Calculated properties

Formula & Space group & System & measured & Functional & Result \\
\hline
Ge$_{2}$NbSi$_{4}$Ta$_{2}$ & C222, #21 & - & - & HSE06 & mean density of states in a window of roughly ±0.2 eV centred on E$_{F}$ 0.293 states/eV per atom \\
AlCu & Pm$\bar{3}$m, #221 & ε$_{biax}$ = +2.4% in the (001) plane & - & BEEF-vdW & mean density of states in a window of roughly ±0.2 eV centred on E$_{F}$ 0.306 states/eV per atom; average v$_{F}$ 9.588 10⁵ m/s; average in-plane stress (tensile positive) -2.016 GPa \\
InSTi$_{2}$ & R3m, #160 & - & - & GGA-PBEsol & mean density of states in a window of roughly ±0.2 eV centred on E$_{F}$ 0.778 states/eV per atom; average v$_{F}$ 2.611 10⁵ m/s; isotropic shear modulus μ (Hill approximation) 63.82 GPa; Young's modulus (Voigt–Reuss–Hill average) 160.6 GPa; c$_{11}$ 182.4 GPa; c$_{12}$ 61.72 GPa \\
ordered Sn$_{0.4}$Ge$_{0.2}$Si$_{0.4}$ & R$\bar{3}$m, #166 & biaxially strained by +1.6% in the (0001) plane, cell otherwise fixed & - & r²SCAN+SOC & mean density of states in a window of roughly ±0.2 eV centred on E$_{F}$ 0.076 states/eV per atom; energy difference ΔE with respect to the unstrained lattice 5.725 meV/atom; average in-plane stress (tensile positive) 2.179 GPa \\
BiSbSc$_{2}$Zr$_{2}$ & I4mm, #107 & - & - & r²SCAN & mean density of states in a window of roughly ±0.2 eV centred on E$_{F}$ 0.991 states/eV per atom \\
InOSr$_{3}$ & Pm$\bar{3}$m, #221 & - & - & BEEF-vdW & mean density of states in a window of roughly ±0.2 eV centred on E$_{F}$ 0.908 states/eV per atom; isotropic shear modulus μ (Hill approximation) 15.13 GPa; Young's modulus (Voigt–Reuss–Hill average) 39.85 GPa; c$_{11}$ 42.09 GPa; c$_{12}$ 33.42 GPa; c$_{44}$ 32.49 GPa \\
BNi$_{6}$Y$_{2}$ & Fm$\bar{3}$m, #225 & - & - & HSE06 & mean density of states in a window of roughly ±0.2 eV centred on E$_{F}$ 0.669 states/eV per atom \\
AuPtTi$_{2}$ & P4/mmm, #123 & in the Ti$_{2}$PtPd lattice & - & HISS & mean density of states in a window of roughly ±0.2 eV centred on E$_{F}$ 0.440 states/eV per atom; spin polarisation near the Fermi level 18.19 %; max. atomic spin moment m$_{s}$ 0.899 Bohr magnetons \\
Y2Ag2Te & P-6m2 & - & - & HSEsol & mean density of states in a window of roughly ±0.2 eV centred on E$_{F}$ 0.802 states/eV per atom \\
Al$_{4}$N$_{3}$Sb & Pmm2, #25 & - & - & HSE06 & mean density of states in a window of roughly ±0.2 eV centred on E$_{F}$ 0.103 states/eV per atom \\
Al$_{4}$CdRhY$_{2}$ & Amm2, #38 & - & - & r²SCAN & mean density of states in a window of roughly ±0.2 eV centred on E$_{F}$ 0.326 states/eV per atom \\
B2 MnZn & Pm-3m & on the lattice of MnAl & unstrained Mn0.50Zn0.50 (alloy, β1, CsCl type, Pm-3m): ordered moment 3.4 μB (for Mn, canted, total Mn moment, neutron diffraction) & HISS & mean density of states in a window of roughly ±0.2 eV centred on E$_{F}$ 0.251 states/eV per atom; spin polarisation near the Fermi level -24.06 %; max. atomic spin moment m$_{s}$ 4.369 Bohr magnetons \\